Computed values

1. tetragonal Mn2Sr2OTe2F2 (I4/mmm, No. 139), uniaxial strain ∥ [110]: -1%: DFT-PBEsol wavenumber of the lowest-lying optical phonon at the Brillouin zone centre (negative if imaginary) 62.56 cm⁻¹
2. monoclinic K2TeS3 (Cc, No. 9): DFT-r2SCAN wavenumber of the lowest-lying optical phonon at the Brillouin zone centre (negative if imaginary) 47.55 cm⁻¹, average high-frequency dielectric constant 3.655, n∞ (orientational average) 1.912
3. orthorhombic V2B3 (Cmcm, No. 63): DFT-PBEsol wavenumber of the lowest-lying optical phonon at the Brillouin zone centre (negative if imaginary) 197.4 cm⁻¹
4. tetragonal Al4GaN2As3 (I-4m2, No. 119): DFT-PBEsol wavenumber of the lowest-lying optical phonon at the Brillouin zone centre (negative if imaginary) 61.37 cm⁻¹